First-principles data

We ran r2SCAN on HSE06 geometries on a Mo dopant on a Hf site in monoclinic HfO2 (space group P21/c) (charge -3, spin 1/2, about C1 symmetry, nucleus: Hf with 7 O at 2.04 to 2.26 Å, 3.82 Å from the atom with the most spin) (remark: hardly checked against measurements for such a metal; this charge is never the stable one; the isotropic part lacks core polarization) and found that its isotropic hyperfine coupling constant of ¹⁷⁷Hf is 8.86 MHz and its axial hyperfine constant b of hafnium-177 with A∥ = a + 2b is 0.43 MHz.